Computed values

We ran DFT (r2SCAN) on cubic Ca-Ag-Zn-Al compound CaAgZnAl [F-43m] and found that its reflectivity (450 nm) is 65 %, its reflectivity (550 nm) is 75 %, its reflectivity (633 nm) is 80 % and its reflectivity (650 nm) is 80 %.